Calculated properties

Compound & Space group & Case & measured & Functional & Result \\
\hline
Sc$_{3}$In$_{2}$GaN$_{6}$ & C2/m, No. 12 & - & - & GGA-PBEsol & m$_{h}$* (harmonic average over directions) 0.608 mₑ \\
HfZrO$_{4}$ & Pc, No. 7 & neutral O vacancy (site 2 of 4), relative to the pure elements, supercell of 24 atoms & - & SevenNet-l3i5 (machine-learned potential) & E$_{f}$ 6.66 eV \\
zinc-blende InAs & F-43m & - & band gap 0.35 eV (zincblende, 300 K) & revPBE & calculated electronic band gap 0.00 eV \\
NbSe$_{2}$ & R$\bar{3}$m, No. 166 & ultrathin sheet, number of layers: 4 & - & LDA & average DOS within approximately ±0.2 eV of the Fermi level 0.582 states/eV per atom \\
PbSnS$_{2}$(11$\bar{2}$0) slab & R$\bar{3}$m, No. 166 & 4.2 Å thin film & - & HSEsol & calculated smallest valence-to-conduction band gap at the same k-point 2.190 eV \\
ZnO & - & (10-10) film, about 8 Å thick, with Se for the outermost O & - & PBE+D4 & vacuum work function 4.13 eV \\
CdZn5S3Se3 & Cm & - & - & LDA & m$_{h}$* (harmonic average over directions) 0.320 mₑ \\
Al2AsSb & R3m & (11-20) surface, 6.3 Å film & - & HSE & E$_{vac}$ − E$_{CBM}$ 4.82 eV \\